First-principles data

We ran r2SCAN on LaCu2In2 (I4/mmm, No. 139) and found that its n(La 5d) per atom summed over filled states is 2.1, its occupied La 5d band center relative to the Fermi level is -1.97 eV, its n(La 4f) per atom summed over filled states is 0.1, its occupied La 4f band center relative to the Fermi level is -1.49 eV, its n(Cu 3d) per atom summed over filled states is 9.7 and its occupied Cu 3d band center relative to the Fermi level is -2.98 eV.

We ran r2SCAN+rVV10 on C20H18O2 (P-1, No. 2) and found that its n(C 2p) per atom summed over filled states is 2.8, its occupied C 2p band centre relative to the VBM is -4.29 eV, its n(H 1s) per atom summed over filled states is 0.7, its occupied H 1s band centre relative to the VBM is -5.13 eV, its n(O 2p) per atom summed over filled states is 4.6 and its occupied O 2p band centre relative to the VBM is -3.70 eV.